Calculated properties

Task: estimate the PBE result for monoclinic P2TaNbO8 [Pm, no. 6].
Answer: computed band gap 1.80 eV

Task: estimate the PBE0@PBE result for trigonal In4TeSe2S [P3m1, no. 156].
Answer: computed Eg^dir 1.574 eV

Q: What does PET-OMat-S (machine-learned potential) give for orthorhombic NbScSi2 [Pmc2_1, no. 26] (biaxially strained by -1% in the (001) plane)?
A: The mean atomic volume is 16.3 Å³/atom.

Task: estimate the PBEsol result for 4H-Si [P6_3/mmc, no. 194].
Answer: bulk modulus K 94 GPa
In the lab, Si (diamond structure, Fd-3m) shows a bulk modulus of 102 GPa (single crystal).